{"compound": "Mg2Ti3Se8", "space_group": "P213", "method": "r2SCAN", "shear modulus [GPa]": 21, "Young's modulus [GPa]": 55}
{"compound": "β-HfB₂O₅", "method": "r2SCAN", "hole self-trapping energy [eV]": 0.72, "depth of the self-trapped hole's level [eV]": 1.89}
{"compound": "monoclinic Ta₂AlGd₂RbO₁₀", "space_group": "P2₁/c", "method": "r²SCAN+rVV10", "bulk modulus [GPa]": 101}
{"compound": "hexagonal CuSr₃SbTe₂", "space_group": "P6₃/mmc", "method": "DD-r²SCANH with spin-orbit coupling", "calculated band gap [eV]": 1.15}